scalar-relativistic r2SCAN run on an isolated pair of neutral S and Zn atoms, lowest electronic state found, spin-unrestricted finished: net number of unpaired spins (1.1 Å apart) = 0.00, net number of unpaired spins (1.2 Å apart) = 0.00, net number of unpaired spins (1.3 Å apart) = 0.00, net number of unpaired spins (1.4 Å apart) = 0.00, net number of unpaired spins (1.5 Å apart) = 0.00, net number of unpaired spins (1.6 Å apart) = 0.00
scalar-relativistic ωB97M-V run on Ca–Cd pair (neutral atoms, isolated), lowest-lying state found, unrestricted orbitals (remark: unlike r2SCAN's) finished: net number of unpaired spins (0.45 Å apart) = 2, net number of unpaired spins (2.4 Å apart) = 0.00
scalar-relativistic r2SCAN run on F–Tl pair (neutral atoms, isolated), lowest-lying state found, unrestricted orbitals finished: net number of unpaired spins (1.2 Å apart) = 0.00, net number of unpaired spins (1.3 Å apart) = 0.00, net number of unpaired spins (1.4 Å apart) = 0.00, net number of unpaired spins (1.5 Å apart) = 0.00, net number of unpaired spins (1.6 Å apart) = 0.00, net number of unpaired spins (1.8 Å apart) = 0.00
scalar-relativistic r2SCAN run on an isolated pair of neutral Ba and Pt atoms, lowest electronic state found, spin-unrestricted finished: net number of unpaired spins (0.9 Å apart) = 0.00, net number of unpaired spins (1 Å apart) = 0.00, net number of unpaired spins (1.1 Å apart) = 0.00, net number of unpaired spins (1.2 Å apart) = 0.00, net number of unpaired spins (1.3 Å apart) = 0.00, net number of unpaired spins (1.4 Å apart) = 0.00
scalar-relativistic r2SCAN run on N–Ta pair (neutral atoms, isolated), lowest-lying state found, unrestricted orbitals finished: net number of unpaired spins (0.2 Å apart) = 0.00, net number of unpaired spins (0.25 Å apart) = 0.00, net number of unpaired spins (0.3 Å apart) = 0.00, net number of unpaired spins (0.35 Å apart) = 0.00, net number of unpaired spins (0.4 Å apart) = 0.00, net number of unpaired spins (0.45 Å apart) = 0.00
scalar-relativistic PBE0 run on Zr–Ru pair (neutral atoms, isolated), lowest-lying state found, unrestricted orbitals (remark: unlike r2SCAN's) finished: net number of unpaired spins (0.5 Å apart) = 0.00, net number of unpaired spins (0.7 Å apart) = 0.00
scalar-relativistic r2SCAN run on an isolated pair of neutral Be and As atoms, lowest electronic state found, spin-unrestricted finished: net number of unpaired spins (0.35 Å apart) = 1, net number of unpaired spins (0.4 Å apart) = 1, net number of unpaired spins (0.45 Å apart) = 1, net number of unpaired spins (0.5 Å apart) = 1, net number of unpaired spins (0.6 Å apart) = 1, net number of unpaired spins (0.7 Å apart) = 1
scalar-relativistic MP2 run on Ca–Pd pair (neutral atoms, isolated), lowest-lying state found, unrestricted orbitals (remark: unlike r2SCAN's) finished: net number of unpaired spins (0.4 Å apart) = 2, net number of unpaired spins (0.45 Å apart) = 2
scalar-relativistic r2SCAN run on Mn–Y pair (neutral atoms, isolated), lowest-lying state found, unrestricted orbitals finished: net number of unpaired spins (0.8 Å apart) = 0.00, net number of unpaired spins (0.9 Å apart) = 0.00, net number of unpaired spins (1 Å apart) = 0.00, net number of unpaired spins (1.1 Å apart) = 0.00, net number of unpaired spins (1.2 Å apart) = 0.00, net number of unpaired spins (1.3 Å apart) = 0.00
scalar-relativistic ωB97M-V run on Ru–Pb pair (neutral atoms, isolated), lowest-lying state found, unrestricted orbitals (remark: unlike r2SCAN's) finished: net number of unpaired spins (0.5 Å apart) = 2, net number of unpaired spins (1 Å apart) = 0.00
scalar-relativistic r2SCAN run on Ar–Co pair (neutral atoms, isolated), lowest-lying state found, unrestricted orbitals finished: net number of unpaired spins (0.2 Å apart) = 1, net number of unpaired spins (0.25 Å apart) = 1, net number of unpaired spins (0.3 Å apart) = 1, net number of unpaired spins (0.35 Å apart) = 1, net number of unpaired spins (0.4 Å apart) = 1, net number of unpaired spins (0.45 Å apart) = 1
scalar-relativistic ωB97M-V run on B–I pair (neutral atoms, isolated), lowest-lying state found, unrestricted orbitals (remark: unlike r2SCAN's) finished: net number of unpaired spins (0.5 Å apart) = 0.00, net number of unpaired spins (1 Å apart) = 0.00
scalar-relativistic Hartree-Fock run on Cr–Hf pair (neutral atoms, isolated), lowest-lying state found, unrestricted orbitals (remark: unlike r2SCAN's) finished: net number of unpaired spins (0.35 Å apart) = 0.00, net number of unpaired spins (1.3 Å apart) = 2, net number of unpaired spins (1.4 Å apart) = 2, net number of unpaired spins (1.5 Å apart) = 4, net number of unpaired spins (1.6 Å apart) = 4, net number of unpaired spins (1.8 Å apart) = 4
scalar-relativistic r2SCAN run on an isolated pair of neutral Rh and Ag atoms, lowest electronic state found, spin-unrestricted (remark: spin-contaminated, so the true ground state's may differ) finished: net number of unpaired spins (0.6 Å apart) = 0.00, net number of unpaired spins (1.2 Å apart) = 2
scalar-relativistic LDA run on As–In pair (neutral atoms, isolated), lowest-lying state found, unrestricted orbitals (remark: unlike r2SCAN's) finished: net number of unpaired spins (0.4 Å apart) = 2, net number of unpaired spins (0.5 Å apart) = 0.00, net number of unpaired spins (2 Å apart) = 0.00
scalar-relativistic r2SCAN run on H–I pair (neutral atoms, isolated), lowest-lying state found, unrestricted orbitals finished: net number of unpaired spins (0.05 Å apart) = 0.00, net number of unpaired spins (0.07 Å apart) = 0.00, net number of unpaired spins (0.1 Å apart) = 0.00, net number of unpaired spins (0.125 Å apart) = 0.00, net number of unpaired spins (0.15 Å apart) = 0.00, net number of unpaired spins (0.2 Å apart) = 0.00